Calculated properties

| crystal | symmetry | method | remark | result |
|---|---|---|---|---|
| NaTlCl2 | R-3m | r2SCAN+rVV10 shifted to the HSE06 gap | - | onset of direct absorption at 1 per μm 4.62 eV; calculated onset above band gap 0.80 eV; onset of direct absorption at 10 per μm 4.69 eV; direct absorption at 589 nm 0.00 per μm; efficiency of an ideal solar cell 0.5 μm thick by direct absorption 0.0 % |
| KLi2CeSb2 | P-3m1 | r2SCAN+rVV10 | - | net moment 0.00 μB per atom |
| Cs2LiLuBi2 | Ibam | r2SCAN+rVV10 | - | mean electron mass 0.59 electron masses |
| BiInSe2 | C2/m | r2SCAN+rVV10 | metallic, and in good metals electrons carry most of the heat | bulk over shear modulus 3.33; longitudinal sound speed 2.92 km/s; transverse sound speed 1.35 km/s; mean sound speed 1.52 km/s; Debye temperature 146 K; minimum lattice thermal conductivity 0.32 W/(m K) |